First-principles data

Within DFT-LDA, the SrTcO3(100) surface (space group C2/m, #12) (12.2 Å thick film) is found to have a valence band maximum below the vacuum level of 3.48 eV.
Within r2SCAN meta-GGA, a neutral Ni-on-Ti antisite in Ti2Ni3Cu (space group P-3m1) (36-atom cell) (remark: doubtful: the cell, or its vacuum, may be too small for this result) is found to have an average outward breathing displacement of the defect's nearest neighbours of -0.027 Å and a largest displacement magnitude among host-lattice atoms of 0.814 Å.
Within r2SCAN meta-GGA, a neutral Au-on-Mg antisite defect (AuMg) in Mg3AuN (space group Pm-3m, #221) (40-site supercell, all Δμ = 0 relative to the elemental phases) (remark: doubtful) is found to have a defect formation enthalpy ΔHf of 1.56 eV.
Within vdW-DF3-opt2, a neutral Hf vacancy (site 2 of 2) in MgHf4S8 (space group C2/m) (26-atom cell) is found to have an average DOS within approximately ±0.4 eV of the Fermi level of 0.029 states/eV per atom.